DFT results

r2SCAN+rVV10 gives lone iron adatom on suspended monolayer 1H-MoS$_{2}$ with one oxygen dopant replacing an S atom of the upper face (landing site for approach from below) a Bader charge on the Fe atom of 0.72 e, a Hirshfeld spin moment of Fe of 2.41 Bohr magnetons, a total spin moment M$_{tot}$ of 2 Bohr magnetons, a d$_{min}$(Fe–S) of 2.15 Å and a d$_{min}$(Fe–Mo) of 2.52 Å. r²SCAN predicts that Fe on Ti's site at the top of the slip by 1/2[1-10] on (110) in TiN (Fm-3m) has a Bader charge on Fe at the site closest to the fault plane of 1.09 e, a nearest-neighbour distance of Fe at the site closest to the fault plane of 1.961 Å, a Q$_{Bader}$(Fe), far from the fault of 1.25 e, a shortest bond length of Fe in the bulk-like region away from the fault of 2.143 Å and a relaxation volume far from the fault of -0.2 Å3. r²SCAN gives iron on a ruthenium site at an antiphase domain boundary lying on (112) in cubic RuAl (Pm-3m) (1/2[11-1] shift, after a sideways translation away from the ideal geometry) a Bader charge on Fe at the site closest to the fault plane of -0.05 e, a nearest-neighbour distance of Fe at the site closest to the fault plane of 2.466 Å, a Q$_{Bader}$(Fe), far from the fault of -0.15 e, a shortest bond length of Fe in the bulk-like region away from the fault of 2.657 Å and a relaxation volume far from the fault of 0.4 Å3. r²SCAN gives an extra Fe atom in amorphous SiO2 (charge +1, mean over cells) (remark: a learned potential made the glass) an atoms-in-molecules charge of Fe in the pre-migration state of 0.86 e, a total spin magnetic moment at the initial NEB endpoint of 3 Bohr magnetons, a shortest interatomic distance to Fe in the initial state of migration of 2.06 Å and a strain energy of the glass in the initial state of migration of 0.58 eV. r2SCAN+rVV10 predicts that isolated Fe atom on defective free-standing ML InSe (one V_Se, upper face) (where the adatom comes to rest after approaching the upper face) has a Bader charge on the Fe atom of 0.40 e, a Hirshfeld spin moment of Fe of 2.69 Bohr magnetons, a total spin moment M$_{tot}$ of 2 Bohr magnetons, a d$_{min}$(Fe–Se) of 2.32 Å and a d$_{min}$(Fe–In) of 2.63 Å. r²SCAN predicts that vacancy-mediated Fe diffusion in cubic Cu (Fm-3m) (replacing copper, with a copper-site vacancy as its partner) has an iron Bader net charge in the minimum-energy state of 0.47 e, a m_Fe, lowest-energy state of 2.93 Bohr magnetons, a defect-induced volume change upon relaxation, lowest-energy state of -2.3 Å3 and a minimum Fe-Cu distance in the ground state of 2.53 Å.